Computed values

Si–Y–Sr–O glass (27.8 at.% Si, 3.9 at.% Y, 3.5 at.% Sr and 64.9 at.% O) by a learned potential -> density 2.729 g/cm³, number density 66.566 atoms/nm³, mean coordination of the cations 4.495
GeTeS glass (atomic ratio Ge:Te:S = 41:33:26) by r2SCAN+rVV10 (remark: a learned potential made the glass) -> density 4.516 g/cm³, Young's modulus 24.533 GPa, mean coordination 2.790, mean bond length 2.494 Å, formation energy -0.068 eV/atom
Al–Li–Sr–O glass (27.7 at.% Al, 9.1 at.% Li, 8.6 at.% Sr and 54.6 at.% O) by r2SCAN+rVV10 (remark: a learned potential made the glass) -> density 3.243 g/cm³, Young's modulus 98.735 GPa, mean coordination of the cations 4.654, mean bond length 2.047 Å, formation energy -3.105 eV/atom
Ti–Bi–O glass (30.8 at.% Ti, 3 at.% Bi and 66.2 at.% O) by r2SCAN+rVV10 (remark: a learned potential made the glass) -> density 4.48 g/cm³
Al–Si–O glass (27.7 at.% Al, 10.2 at.% Si and 62 at.% O) by r2SCAN+rVV10 (remark: a learned potential made the glass) -> density 2.919 g/cm³, Young's modulus 128.480 GPa, mean coordination of the cations 4.409, mean bond length 1.768 Å, formation energy -3.121 eV/atom
amorphous Hf54Sc25La21 oxide by r2SCAN+rVV10 (remark: a learned potential made the glass) -> density 7.54 g/cm³
Ta–La–Al–O glass (24 at.% Ta, 4.3 at.% La, 2.1 at.% Al and 69.6 at.% O) by r2SCAN+rVV10 (remark: a learned potential made the glass) -> density 7.10 g/cm³
Hf–Si–Al–O glass (25 at.% Hf, 6.1 at.% Si, 2.7 at.% Al and 66.2 at.% O) by r2SCAN+rVV10 (remark: a learned potential made the glass) -> density 7.461 g/cm³, Young's modulus 125.599 GPa, mean coordination of the cations 5.701, mean bond length 2.018 Å, formation energy -3.525 eV/atom
Al–Sr–Ti–O glass (20.6 at.% Al, 13.2 at.% Sr, 7.4 at.% Ti and 58.8 at.% O) by r2SCAN+rVV10 (remark: a learned potential made the glass) -> density 3.62 g/cm³
amorphous Si40Al33B27 oxide by r2SCAN+rVV10 (remark: a learned potential made the glass) -> density 2.404 g/cm³, Young's modulus 71.849 GPa, mean coordination of the cations 3.818, mean bond length 1.626 Å, formation energy -2.895 eV/atom
Si–Mg–O glass (23.4 at.% Si, 14.9 at.% Mg and 61.7 at.% O) by r2SCAN+rVV10 (remark: a learned potential made the glass) -> density 2.616 g/cm³, Young's modulus 79.770 GPa, mean coordination of the cations 4.260, mean bond length 1.792 Å, formation energy -2.966 eV/atom
non-crystalline NiAlTa (atomic ratio Ni:Al:Ta = 63:29:8) by r2SCAN meta-GGA (remark: a learned potential made the glass; some cells are partly ordered) -> density 8.17 g/cm³